zinc blende indium phosphide [F-43m, No. 216], Mg–P complex (MgIn–PIn), charge state -1, C1 symmetry | r2SCAN meta-GGA (remark: further local modes may be missing) | mean separation of the defect's phosphorus atom from 3 neighbouring phosphorus atoms in a cell of 64 lattice sites sampled at one k-point: 2.256 Å | mean bond length d_Mg–P from the defect Mg to its 3 nearest P atoms (64-atom host supercell, 1×1×1 k-mesh): 2.527 Å | net integrated spin magnetization: 0 μ_B